First-principles data

Pb6SiO8 (space group F-43m) by r2SCAN -> volume 20.1 Å³ per atom